{"compound": "beta-tin(II) sulfide", "space_group": "#63", "method": "r2SCAN + spin-orbit coupling", "remark": "The undoped crystal's own electrons and holes change the coefficient by 10 μV/K or more up to 10¹⁸ per cm³ at 600 K and up to 10¹⁹ at 900 K, and the second set's often at heavier doping and lower temperature too. Those values hang on the gap, and on giving electrons and holes the same relaxation time. r2SCAN usually makes a gap too narrow. HSE06 gives these bands a gap of 0.55 eV", "undoped Seebeck coefficient (c, 300 K) [μV/K]": 597, "undoped Seebeck coefficient (c, 600 K) [μV/K]": 389, "undoped Seebeck coefficient (c, 900 K) [μV/K]": 317}